{"compound": "Li2BeCl4", "space_group": "I-42m", "system": "using the BeLi2Br4 cell parameters", "method": "DFT (PBEsol)", "computed lowest direct bandgap [eV]": 5.700}
{"compound": "Al7Ag", "space_group": "Cmmm", "method": "HSE06 hybrid DFT", "formation energy per atom [eV per atom]": 0.02}